Calculated properties

According to DFT-HSE06, LaYCN2O2 in P3m1 (at 15 GPa) (remark: without LO-TO splitting) has a maximum zone-center phonon frequency (no LO-TO splitting) of 2240 1/cm.
At the DFT-r2SCAN level, the Mn-Ni-Pt compound Mn2NiPt9 in No. 164 (biaxially strained by +1.6% in the (0001) plane) (remark: without LO-TO splitting) shows a maximum zone-center phonon frequency (no LO-TO splitting) of 212 1/cm.
According to DFT-r2SCAN, SrCaPb2O6 (strontium calcium lead oxide) in No. 26 (in the unit cell of SrCaTi2O6) (remark: without LO-TO splitting) has a maximum zone-center phonon frequency (no LO-TO splitting) of 811 1/cm.
According to DFT-PBEsol, Na2SnSTe2 in No. 156 (in the unit cell of Ag2SnSTe2) (remark: without LO-TO splitting) has a maximum zone-center phonon frequency (no LO-TO splitting) of 244 1/cm.
According to EAM (force field), the Co-W compound CoW in No. 221 (in the unit cell of CoFe) (remark: without LO-TO splitting) has a maximum zone-center phonon frequency (no LO-TO splitting) of 341 1/cm.
At the DFT-HSE06 level, Be2SnGeP4 in No. 82 (biaxially strained by -1.5% in the (001) plane) (remark: without LO-TO splitting) shows a maximum zone-center phonon frequency (no LO-TO splitting) of 627 1/cm.
At the DFT (LDA) level, the Ni-Sn compound NiSn2 in No. 225 (remark: without LO-TO splitting) shows a maximum zone-center phonon frequency (no LO-TO splitting) of 170 1/cm.
At the DFT-HSE06 level, Pt3Cu2Ge (platinum copper germanide) in No. 65 (remark: without LO-TO splitting) shows a maximum zone-center phonon frequency (no LO-TO splitting) of 211 1/cm.
At the DFT-r2SCAN level, Ag2SnSe3 (silver tin selenide) in No. 44 (remark: without LO-TO splitting) shows a maximum zone-center phonon frequency (no LO-TO splitting) of 243 1/cm.
At the DFT-r2SCAN level, Na2YSbTe4 in No. 10 (in the unit cell of Na2LaSbTe4) (remark: without LO-TO splitting) shows a maximum zone-center phonon frequency (no LO-TO splitting) of 171 1/cm.
At the PET-OMat-S (machine-learned potential) level, Y4C2SbP in No. 187 (remark: without LO-TO splitting) shows a maximum zone-center phonon frequency (no LO-TO splitting) of 463 1/cm.
According to MACE-MPA-0 (machine-learned potential), the Ru-Cu-Al compound RuCuAl in No. 63 (remark: without LO-TO splitting) has a maximum zone-center phonon frequency (no LO-TO splitting) of 350 1/cm.